Simulation summary

crystal; symmetry; case; method; remark; result
Hf3TiO8; I-42m; neutral oxygen monovacancy (V_O) (4-fold site), 24-atom supercell; DFT (PBE); -; "theoretical widest gap near the Fermi level 2.554 eV; theoretical gap between filled and empty levels 0.576 eV"
Ge4Si; P-1; neutral Ge vacancy (site 4 of 4), 30-atom cell, Ge-rich; LAK; doubtful: it includes the strain energy of another functional's geometry; formation energy 3.3 eV
Nb2VCN2; I4/mmm; neutral Nb-on-V antisite, 30-atom cell, from the pure elements; DFT (PBEsol); -; formation energy -0.2 eV
Pt2Ru3; I4/mmm; under -0.8% of biaxial strain in the (001) plane; DFT (PBE); -; density of states within about 0.4 eV of the Fermi level 1.106 states/eV per atom